Simulation summary

r2SCAN+rVV10 gives an unsupported 8-cation-layer ZrO2 (011) slab cleaved from the monoclinic P21/c phase (O adatoms bound as peroxide, 3 per 38 Å² on each surface) (remark: the same calculation in HSE06 missed its lab check; the k-mesh can miss a band edge) an ionisation energy I from bulk E_v (mean of top and bottom faces) of 7.67 eV. r2SCAN+rVV10 predicts that an unsupported 10-cation-layer (110) slab cleaved from ferroelectric o-HfO2 (Pca21) (bulk polarization along c, pristine surfaces) (remark: the same calculation in HSE06 missed its lab check; the k-mesh can miss a band edge) has an ionisation energy I from bulk E_v (mean of top and bottom faces) of 6.25 eV. one-shot HSE06 on r2SCAN+rVV10 orbitals and geometries gives an unsupported 8-cation-layer Hf0.5Zr0.5O2 (-111) slab cleaved from the monoclinic P21/c phase (clean surfaces, Hf and Zr occupying alternate lattice planes) (remark: this method missed its lab check; the k-mesh can miss a band edge) an ionization energy from the bulk VBM at the surface with the higher vacuum level of 7.97 eV and a bulk-referenced IP of the surface with the lower vacuum energy of 7.94 eV.